TaTi2Si3 (P2/m, #10), (100) surface plane, 5.6 Å film
functional: DFT-HSE06
remark: doubtful: it includes the strain energy of another functional's geometry
surface energy: 1.84 J m⁻²